{"formula": "(10-10) ZrTiN2 surface", "sg": "R-3m", "case": "4.5 Å film", "xc": "PET-OMat-S (machine-learned potential)", "surface energy [J/m2]": 2.46}
{"formula": "(001) ZrS2 surface", "sg": "P2_1/c", "case": "15.6 Å film", "xc": "r2SCAN meta-GGA", "remark": "doubtful: it includes the strain energy of another functional's geometry", "surface energy [J/m2]": 0.94}
{"formula": "(100) Ba2CaB2O6 surface", "sg": "C2/m", "case": "4.2 Å film", "xc": "DFT (PBEsol)", "surface energy [J/m2]": 0.93}
{"formula": "(100) HfTiSi2 surface", "sg": "Pmn2_1", "case": "7.4 Å film", "xc": "AM05", "remark": "doubtful: it includes the strain energy of another functional's geometry", "surface energy [J/m2]": 2.12}
{"formula": "(001) RuCoNi surface", "sg": "P2_1/m", "case": "12.3 Å film", "xc": "DFT (PBEsol)", "surface energy [J/m2]": 2.83}
{"formula": "(111) IrAl3 surface", "sg": "Pm-3m", "case": "11.1 Å film", "xc": "DFT (PBEsol)", "remark": "doubtful: the k-mesh, or the interpolation on it, may be too coarse", "surface energy [J/m2]": 1.07}
{"formula": "(11-20) LiAlS2 surface", "sg": "P3m1", "case": "11.3 Å film", "xc": "PBEsol+D3", "remark": "doubtful: it includes the strain energy of another functional's geometry", "surface energy [J/m2]": 0.55}
{"formula": "(001) CoNiSi2 surface", "sg": "P2_1", "case": "13.3 Å film", "xc": "PET-OMAD-S (machine-learned potential)", "surface energy [J/m2]": 1.36}
{"formula": "(11-20) TaSi3C2Ge2 surface", "sg": "P3m1", "case": "8.4 Å film", "xc": "r2SCAN meta-GGA", "remark": "doubtful: it includes the strain energy of another functional's geometry", "surface energy [J/m2]": 0.72}
{"formula": "(001) LaYO3 surface", "sg": "C2/m", "case": "5.7 Å film", "xc": "r2SCAN meta-GGA", "surface energy [J/m2]": 0.80}
{"formula": "Pb6S5Se", "sg": "P-3m1", "case": "(10-10) surface, 7.4 Å film", "xc": "DFT (PBEsol)", "remark": "doubtful: it includes the strain energy of another functional's geometry", "surface energy [J/m2]": 0.45}
{"formula": "orthorhombic tridymite (SiO2)", "sg": "C222_1", "case": "(110) surface plane, 13.0 Å film", "xc": "DFT (PBEsol)", "surface energy [J/m2]": 1.84, "experiment": "SiO2 (phase not stated): mean surface energy 0.287 J/m² (surface free energy in vacuo)"}
{"formula": "rutile (TiO2)", "case": "(100) surface plane, 9.2 Å film", "xc": "revPBE", "remark": "doubtful: it includes the strain energy of another functional's geometry", "surface energy [J/m2]": 0.47, "experiment": "TiO2 (rutile, P42/mnm): mean surface energy 2.2 J/m² (surface enthalpy)"}
{"formula": "(111) cubic Mg2Sn surface", "case": "11.8 Å film", "xc": "DFT-LDA", "remark": "doubtful: it includes the strain energy of another functional's geometry", "surface energy [J/m2]": 0.53}
{"formula": "TiGeSi", "sg": "Fdd2", "case": "(100) surface, 4.9 Å film", "xc": "r2SCAN meta-GGA", "surface energy [J/m2]": 1.14}
{"formula": "(101) beta-BaZn2As2 surface", "case": "11.7 Å film", "xc": "DFT (PBEsol)", "surface energy [J/m2]": 0.64}
{"formula": "(11-20) InAlPAs surface", "sg": "R3m", "case": "10.2 Å film", "xc": "DFT (PBEsol)", "surface energy [J/m2]": 0.69}
{"formula": "PtPdGeSi", "sg": "Pmn21", "case": "(100) surface, 5.4 Å film", "xc": "PBE+SOC", "remark": "doubtful: it includes the strain energy of another functional's geometry", "surface energy [J/m2]": 1.25}
{"formula": "(110) chalcopyrite CuGaSe2 surface", "case": "12.0 Å film", "xc": "DFT (PBE)", "surface energy [J/m2]": 0.33}
{"formula": "(001) CrB surface", "sg": "Cmcm", "case": "4.4 Å film", "xc": "WC", "remark": "doubtful: it includes the strain energy of another functional's geometry", "surface energy [J/m2]": 4.39}
{"formula": "(11-20) AgAl surface", "sg": "R-3m", "case": "8.9 Å film", "xc": "EAM (force field)", "surface energy [J/m2]": 1.12}
{"formula": "(100) TaV surface", "sg": "P2_1/m", "case": "11.0 Å film", "xc": "RPBE", "remark": "doubtful: it includes the strain energy of another functional's geometry", "surface energy [J/m2]": 2.65}
{"formula": "(11-20) CdHgTe2 surface", "sg": "R3m", "case": "9.2 Å film", "xc": "DFT (PBEsol)", "surface energy [J/m2]": 0.22}
{"formula": "Sn2STe", "sg": "Cm", "case": "(010) surface, 4.3 Å film", "xc": "PET-OMat-S (machine-learned potential)", "surface energy [J/m2]": 0.12}
{"formula": "(110) Fe2PtNi surface", "sg": "Pmmm", "case": "6.4 Å film", "xc": "WC", "remark": "doubtful: it includes the strain energy of another functional's geometry", "surface energy [J/m2]": 2.19}
{"formula": "(001) orthorhombic ZrRuP surface", "case": "14.6 Å film", "xc": "DFT (PBE)", "remark": "doubtful: it includes the strain energy of another functional's geometry", "surface energy [J/m2]": 2.42}
{"formula": "(100) TiGeO4 surface", "sg": "Pmn2_1", "case": "8.7 Å film", "xc": "LDA+U", "remark": "doubtful: it includes the strain energy of another functional's geometry", "surface energy [J/m2]": 2.11}
{"formula": "(110) MnFe2Co surface", "sg": "P4mm", "case": "3.9 Å film", "xc": "PET-OMat-S (machine-learned potential)", "surface energy [J/m2]": 2.45}
{"formula": "Na4SnS4", "sg": "P-421c", "case": "(001) surface, 10.4 Å film", "xc": "r2SCAN meta-GGA", "remark": "doubtful: it includes the strain energy of another functional's geometry", "surface energy [J/m2]": 0.43}
{"formula": "(110) NaCl-type SnTe surface", "case": "13.6 Å film", "xc": "DFT-LDA", "remark": "doubtful: it includes the strain energy of another functional's geometry", "surface energy [J/m2]": 0.45}
{"formula": "(11-20) Al3PAs2 surface", "sg": "P3m1", "case": "6.0 Å film", "xc": "DFT (PBE)", "surface energy [J/m2]": 0.80}
{"formula": "(110) Li2ClF surface", "sg": "P4/mmm", "case": "16.5 Å film", "xc": "DFT (PBEsol)", "surface energy [J/m2]": -0.24}